C on Si's site near the interface of nitrided SiO2 on the polar faces of 4H-SiC, 0.9 Å into the amorphous SiO2 from interface 2, the C face, (000-1), of 4H-SiC against nitrided SiO2, at a site bonded to 1 C + 3 O by DFT (r2SCAN) (remark: one site in one model; includes a wider rearrangement of the stack; not converged with the cell's size; its depth differs with its charge; the same calculation in HSE06 missed its lab check) → effective U for charge state +1 -0.30 eV
O interstitial near the amorphous HfO2/amorphous InGa3Zn2O8 interface, 0.2 Å deep in amorphous InGa3Zn2O8 measured from interface 1, 0 state with 1 Hf, 1 O and 1 Zn neighbours, -2 state with 1 Hf, 1 In and 1 Zn neighbours by TASK (remark: one site in one model; includes a wider rearrangement of the stack; the defect moves or rebonds away from this site; not converged with the cell's size; its depth differs with its charge; the same calculation in HSE06 missed its lab check) → effective U for charge state -1 -0.63 eV